r2SCAN gives Cu2K2S4Th (C2/m) an rms atomic displacement of potassium per Cartesian direction at 0 K of 0.064 Å, an rms atomic displacement of copper per Cartesian direction at 0 K of 0.055 Å, an rms atomic displacement of thorium per Cartesian direction at 0 K of 0.031 Å and an rms atomic displacement of sulfur per Cartesian direction at 0 K of 0.053 Å. r2SCAN predicts that alpha-AgSbS2 (C2/c) has an rms atomic displacement of silver per Cartesian direction at 0 K of 0.058 Å, an rms atomic displacement of antimony per Cartesian direction at 0 K of 0.045 Å and an rms atomic displacement of sulfur per Cartesian direction at 0 K of 0.058 Å. r2SCAN gives yttrium tetraboride (P4/mbm) an rms atomic displacement of yttrium per Cartesian direction at 0 K of 0.035 Å and an rms atomic displacement of boron per Cartesian direction at 0 K of 0.053 Å. r2SCAN+rVV10 gives pilsenite (Bi4Te3) (R-3m) an rms atomic displacement of bismuth per Cartesian direction at 0 K of 0.038 Å and an rms atomic displacement of tellurium per Cartesian direction at 0 K of 0.041 Å. r2SCAN predicts that Pb8Zn(BO3)6 (R-3) has an rms atomic displacement of lead per Cartesian direction at 0 K of 0.038 Å, an rms atomic displacement of zinc per Cartesian direction at 0 K of 0.044 Å, an rms atomic displacement of boron per Cartesian direction at 0 K of 0.056 Å and an rms atomic displacement of oxygen per Cartesian direction at 0 K of 0.066 Å. r2SCAN gives pyrite-type lead dioxide (Pa-3) an rms atomic displacement of lead per Cartesian direction at 0 K of 0.030 Å and an rms atomic displacement of oxygen per Cartesian direction at 0 K of 0.061 Å. r2SCAN predicts that gamma-ZrH (P42/mmc) has an rms atomic displacement of zirconium per Cartesian direction at 0 K of 0.038 Å and an rms atomic displacement of hydrogen per Cartesian direction at 0 K of 0.119 Å. r2SCAN+U gives Cu3O12V4Y (C2/m) an rms atomic displacement of yttrium per Cartesian direction at 0 K of 0.040 Å, an rms atomic displacement of copper per Cartesian direction at 0 K of 0.040 Å, an rms atomic displacement of vanadium per Cartesian direction at 0 K of 0.037 Å and an rms atomic displacement of oxygen per Cartesian direction at 0 K of 0.054 Å. r2SCAN+rVV10 gives Pt2Se6Sn (C2/m) an rms atomic displacement of platinum per Cartesian direction at 0 K of 0.029 Å, an rms atomic displacement of tin per Cartesian direction at 0 K of 0.037 Å and an rms atomic displacement of selenium per Cartesian direction at 0 K of 0.040 Å. r2SCAN+rVV10 gives zinc hexafluoroarsenate (P-1) an rms atomic displacement of zinc per Cartesian direction at 0 K of 0.045 Å, an rms atomic displacement of arsenic per Cartesian direction at 0 K of 0.039 Å and an rms atomic displacement of fluorine per Cartesian direction at 0 K of 0.064 Å. r2SCAN+rVV10 gives Cl4PdTl2 (P4/mmm) an rms atomic displacement of thallium per Cartesian direction at 0 K of 0.047 Å, an rms atomic displacement of palladium per Cartesian direction at 0 K of 0.045 Å and an rms atomic displacement of chlorine per Cartesian direction at 0 K of 0.063 Å. r2SCAN gives KCrS2 (R-3m) an rms atomic displacement of potassium per Cartesian direction at 0 K of 0.059 Å, an rms atomic displacement of chromium per Cartesian direction at 0 K of 0.042 Å and an rms atomic displacement of sulfur per Cartesian direction at 0 K of 0.049 Å. r2SCAN+rVV10 gives Ba3BrGaS4 (Pnma) an rms atomic displacement of barium per Cartesian direction at 0 K of 0.042 Å, an rms atomic displacement of gallium per Cartesian direction at 0 K of 0.042 Å, an rms atomic displacement of sulfur per Cartesian direction at 0 K of 0.059 Å and an rms atomic displacement of bromine per Cartesian direction at 0 K of 0.050 Å. r2SCAN predicts that indium monoxide (I4/mmm) has an rms atomic displacement of indium per Cartesian direction at 0 K of 0.036 Å and an rms atomic displacement of oxygen per Cartesian direction at 0 K of 0.056 Å. r2SCAN+U gives Y2Co(SO4)2(TeO3)2 (P-1) an rms atomic displacement of yttrium per Cartesian direction at 0 K of 0.039 Å, an rms atomic displacement of cobalt per Cartesian direction at 0 K of 0.042 Å, an rms atomic displacement of tellurium per Cartesian direction at 0 K of 0.036 Å, an rms atomic displacement of sulfur per Cartesian direction at 0 K of 0.043 Å and an rms atomic displacement of oxygen per Cartesian direction at 0 K of 0.063 Å. r2SCAN predicts that F4NaTl (P3121) has an rms atomic displacement of sodium per Cartesian direction at 0 K of 0.068 Å, an rms atomic displacement of thallium per Cartesian direction at 0 K of 0.032 Å and an rms atomic displacement of fluorine per Cartesian direction at 0 K of 0.066 Å.